Within PBE+D3(BJ), a neutral Cd monovacancy in hexagonal CdTe (Te-rich case, periodic cell with 36 atoms) (remark: doubtful: it includes the strain energy of another functional's geometry) is found to have a formation energy of 1.63 eV.
Within GGA-PBE, Ga substituting for In (next to 3 As and 1 Sb) in CuPt-ordered In2AsSb (R3m) (1 in 14) (remark: doubtful: it includes the strain energy of another functional's geometry) is found to have an energy of substitution of 0.05 eV.
A sheet of WVS4 was studied in GGA-PBEsol, where its WF equals 5.90 eV.
A two-dimensional (2D) nanosheet of orthorhombic Bi$_2$BrClO$_2$ (Imma) (layer count 2) was studied in PBE+D3(BJ), where its ionization potential equals 7.20 eV.